DFT-PBEsol run on anatase-type zirconium dioxide finished: maximum phonon frequency at Γ (simulation cell) = 778.2 cm⁻¹
DFT-HSE06 run on Pb5CdS5Se (space group P3m1, No. 156), +1% axial strain in the [0001] direction finished: avg. transverse strain ε_T = -0.328 %
DFT-PBEsol run on HfTa3Pt8 (space group Immm, No. 71) finished: enthalpy of formation = -0.83 eV atom⁻¹
DFT (LDA) run on LaRhTe (space group F-43m, No. 216) finished: cell volume per atom = 24.2 Å3/atom
DFT-r2SCAN run on Mg2ZnCd3Se4Te2 (space group P1, No. 1) (remark: doubtful) finished: hole eff. mass (directional harmonic avg.) = 0.340 m_e
DFT-PBEsol run on LuCoC2 (space group Amm2, No. 38) (remark: doubtful: the differences between the cells may be largely numerical noise or rounding; without LO-TO splitting) finished: highest optical phonon frequency at Γ = 1326 cm⁻¹
optB86b-vdW run on K2Sb2STe2Se (space group P1) finished: hole eff. mass (directional harmonic avg.) = 0.934 m_e
PET-OMat-S (machine-learned potential) run on wurtzite Si0.5Ge0.5 (space group P63mc, No. 186), -1.2% (0001) biaxial strain finished: cell volume per atom = 21.5 Å3/atom
DFT-HSE06 run on TlAlPAs (space group Cc, No. 9) finished: computed band gap E_g = 1.14 eV
DFT-PBEsol run on Mg4SSe2Te (space group R3m) finished: cell volume per atom = 26.8 Å3/atom
PBEsol+D3(BJ) run on SrHN (space group I4mm, No. 107) finished: hole eff. mass (directional harmonic avg.) = 0.824 m_e
vdW-DF run on NbV3Pd8 (space group C2/m, No. 12) (remark: doubtful: it includes the strain energy of another functional's geometry) finished: enthalpy of formation = -0.23 eV atom⁻¹